Computed values

Compound	Space group	Case	Functional	Computed smallest direct gap [eV]
Ge2SiN4	P21/m	(010) surface, 6.1 Å film	HSE06@PBE	2.502